First-principles data

Crystal, Space group, System, Theory, Result
tetragonal lead titanate, -, under 10 GPa pressure, DFT-PBEsol, relative change in volume ΔV/V_0 -8.043 %
W2MoN3, P-6m2, -, DFT-r2SCAN, calculated bandgap 0.0 eV